Calculated properties

r²SCAN run on non-crystalline In-Zn oxide of metal composition In:Zn = 2:1, Zn atom (neighbours O at 1.94, 1.95, 1.99 and 2.00 Å; nearest metal Zn at 2.78 Å; 6.76 Å from the defect) at an O vacancy holding one H (charge 0; as H on metal; the missing O was bonded to 2 In and 2 Zn; nearest metals Zn at 1.8 Å, Zn at 2.1 Å, In at 2.5 Å, In at 2.8 Å and In at 3.1 Å) (remark: a learned potential made the glass; it may ionize in a larger cell; this form is never the stable one in HSE06) finished: s-projected atomic spin population (PAW sphere) = 0.005 electrons, atomic p spin population (PAW sphere) = 0.005 electrons, d spin density integrated over the atom's PAW sphere = 0.003 electrons
r2SCAN+rVV10 run on Si-doped t-Hf0.25Zr0.75O2 (P42/nmc, 6.25% Si on cation sites), stress-free, one quasi-random Zr23Hf7Si2O64 cell finished: average AIM (Bader) charge of Si = 3.30 e, average AIM (Bader) charge of Zr = 2.70 e, average AIM (Bader) charge of Hf = 2.74 e, average AIM (Bader) charge of O = -1.37 e
r2SCAN on HSE06 geometries run on α-aluminium oxide, defect pair of magnesium substituting for aluminum and zirconium substituting for aluminum, charge -1, spin 1/2, about C1 symmetry finished: N↑ − N↓ summed over all Al atoms = 0.03 electrons, N↑ − N↓ summed over all Mg atoms = 0.00 electrons, N↑ − N↓ summed over all O atoms = 0.27 electrons, N↑ − N↓ summed over all Zr atoms = 0.70 electrons
r2SCAN+rVV10 run on clean (110)-oriented GaAs surface, neutral O atom on As's site, 1.35 nm² cell (remark: this method missed its lab check; includes a rearrangement of the surface; the dopant has lost some of that site's bonds) finished: total-energy difference E_2nd layer − E_6th layer = -0.54 eV